{"compound": "rearranged form of bare monoclinic HfO2(001), then modified (O replaced by 2 F: 2.8 per nm²)", "system": "recoil ejection of HfF2 from the surface, kick along the outward normal to the group HfF2 as a whole with ligands that it shared with its neighbours, which has 4 Hf-O and 2 F-Hf bonds to the surface and whose Hf lies 1.21 Å below the highest atom, 1.06 nm² cell at 0 K", "method": "r2SCAN meta-GGA", "mean length of its Hf-O bonds to the surface (before the kick) [Å]": 2.11, "mean length of its F-Hf bonds to the surface (before the kick) [Å]": 2.14, "mean Hf-F bond length within the group (before the kick) [Å]": 2.08, "total Bader charge of the group (before the kick) [e]": 1.17, "Bader charge of the kicked Hf (before the kick) [e]": 2.64, "mean Bader charge of the Hf bonded to it (before the kick) [e]": 2.67}